DFT results

Compound  Symmetry  Theory  Result
F₈Li₃V₂  P2₁/c, no. 14  r2SCAN+U  nearest-neighbour bond length d(Li–F) 1.86 Å; nearest-neighbour bond length d(V–F) 1.95 Å
CCo₂Eu₂Ge  Immm, no. 71  DFT-r2SCAN  nearest-neighbour bond length d(Co–C) 1.76 Å; nearest-neighbour bond length d(Co–Ge) 2.37 Å; nearest-neighbour bond length d(Eu–C) 2.65 Å